First-principles data

| Compound | Symmetry | System | Functional | Remark | Result | experiment |
|---|---|---|---|---|---|---|
| NbWS2Se2 | P-6m2 | under biaxial strain of +1% in the (0001) plane | GFN1-xTB (tight binding) | - | V/N 18 Å^3/atom | - |
| cubic SbRb3 | - | - | HSE06@PBE | - | theoretical VBM–CBM gap 1.1 eV | band gap = 1.0 eV (cubic, Li3Bi type, p-type) |
| BaCoSO | Cmcm | under biaxial strain of +2% in the (100) plane | GGA-PBE | - | longest Ba–neighbour distance in the first coordination sphere 3.318 Å; ε⊥ (normal to the (100) plane) -1.250 % | - |
| wurtzite BeSe | P6_3mc | - | GFN1-xTB (tight binding) | - | V/N 17 Å^3/atom | - |
| ordered Zr0.25Ti0.75O2 | C222 | - | WC | - | theoretical minimum direct band gap 2.262 eV | - |
| PtPdSe4 | P2_1/c | [001] axis strained uniaxially by +2% | rev-vdW-DF2 | - | theoretical VBM–CBM gap 0.0 eV | - |
| GeSi2 | C2/m | (001) in-plane biaxial strain of +3%, no out-of-plane cell relaxation | PET-MAD-S 1.6 (machine-learned potential) | - | min. optical phonon freq. at Γ (imag. as negative) 115.5 1/cm | - |
| Li2LaCd | Fm-3m | on the lattice of Li2LaIn | MACE-MPA-0 (machine-learned potential) | - | polycrystalline shear modulus in the Voigt-Reuss-Hill approximation 11.97 GPa; VRH Young's modulus 31.97 GPa; elastic constant C11 49.42 GPa; elastic constant C12 23.94 GPa; elastic constant C44 11.48 GPa; Voigt-Reuss-Hill Poisson ratio ν_VRH 0.336 | - |
| Zr6TiGeO16 | C2 | -3.6% biaxial strain in the (001) plane | r²SCAN | - | unit cell dimension a 11.21 Å; b lattice parameter 4.852 Å; lattice constant c 10.29 Å; crystal density 5.908 g/cm³; mean nearest-neighbour distance 1.946 Å; min. O–1NN distance 1.763 Å | - |
| LaAu3InAl | P2/m | - | r²SCAN | - | DOS near EF (about ±0.2 eV) 0.426 states/eV per atom | - |
| fluorite-type CoSi2 | Fm-3m | - | GGA-PBE | without LO-TO splitting | highest phonon wavenumber at q = 0 (without LO–TO splitting) 332 1/cm | - |
| anatase TiO2 | I41/amd | +2% uniaxial strain along [001], other dimensions held | LDA | - | E(ε) − E(0) 2.391 meV/atom; σ (uniaxial, tension positive) 3.946 GPa | - |